Calculated properties

Compound	System	Method	Remark	Result
2×1-reconstructed Si₀.₅Ge₀.₅(100) surface, one H on each dimer atom, after it has adsorbed 1.6 HF per nm²	surface area of 1.23 nm² per cell	r2SCAN+rVV10	a rebuilt layer, which a real surface needn't reach; one random arrangement of the alloy; this method missed its lab check on level shifts	shift of the vacuum level from the unmodified surface (against the potential deep in the slab) 0.20 eV
Si	As–vacancy pair, energetically preferred configuration in each charge state	HSE	the spin is unsure; it may have changed its form	change in formation energy at -2% biaxial strain in the (001) plane in the most favourable orientation (charge -1, Fermi level at the valence band top) -669 meV; change in formation energy at -1% strain under uniaxial stress along [110] in the most favourable orientation (charge -1, Fermi level at the valence band top) -303 meV
amorphous Ga-Zn oxide (Ga:Zn = 1:1)	O atom (bonded to 2 Ga and 1 Zn; 3.26 Å from the defect) at interstitial H (charge -1; as H on metal; nearest metals Ga at 1.6 Å, Ga at 2.2 Å, Ga at 3.0 Å, Zn at 3.1 Å and Zn at 3.3 Å)	r²SCAN	not checked against measurements; a learned potential made the glass; usually not the lowest form at this charge; without the cell's charged background, about 0.2 eV higher per unit of positive charge; with the core hole its sign may differ	initial-state O 1s binding-energy shift (relative to its element's mean in the defect-free film) -0.08 eV; initial-state O 1s binding-energy shift (relative to the same atom without the defect) 0.01 eV
amorphous In-Ga-Zn-O (In:Ga:Zn = 3:2:1)	In atom (bonded to 5 O at 2.00 to 2.51 Å), sample 1, generated by quenching, no defect introduced	HSE06 on r2SCAN geometries	such values missed their lab check, which had only other elements; a learned potential made the glass	quadrupole coupling C_Q of ¹¹⁵In -360 MHz